When HfNbTiO₆ [No. 44] is calculated with PBE, the unit-cell edge length a is 3.539 Å, the lattice parameter b is 4.979 Å, the c lattice constant is 10.55 Å, the crystallographic density Dx is 7.418 g cm⁻³ and the avg. NN distance rNN is 2.127 Å.